YCo₃Ni₂ (Cmmm); revPBE (remark: doubtful: it includes the strain energy of another functional's geometry); energy of mixing from YNi5 and YCo5 in the P6/mmm structure 29.46 meV/atom